Calculated properties

BEEF-vdW gives HfB [Pnma] (in the TiB lattice) a calculated bandgap of 0.00 eV. Experimentally, unstrained HfB (phase not stated) has a band gap of 0 eV (a metal, no gap).
r2SCAN meta-GGA gives Ir3Au [R-3m] (-1% biaxial strain in the (0001) plane) (remark: without LO-TO splitting) a highest phonon wavenumber at q = 0 (without LO–TO splitting) of 202 cm⁻¹.
r2SCAN meta-GGA gives Hg3S2Se [P-4m2] an enthalpy of formation of -0.23 eV/atom.
WC predicts that CuF3 [R-3c] ((10-10) in-plane biaxial strain of +2.4%, no out-of-plane cell relaxation) has a strain energy of 5.851 meV/atom and a ⟨σ∥⟩ (tension positive) of 3.442 GPa.